When Rh(CH$_3$C(O)CHC(CH$_2$)O)(acac)(ads) → Rh(acac)(ads) + CH$_3$C(O)CHC(CH$_2$)O(ads) on Rh(100) (acac: acetylacetonate) is calculated with rev-vdW-DF2 (remark: DFT didn't follow the whole path), the stretched Rh-O bond length in the TS geometry (bond breaking) is 2.15 angstrom, the absolute value of the transition-state imaginary frequency, frozen slab is 138 cm⁻¹, the total net Bader charge of the adsorbed species in the TS geometry is -0.79 e and the ZPVE correction to the forward barrier height is -0.09 eV.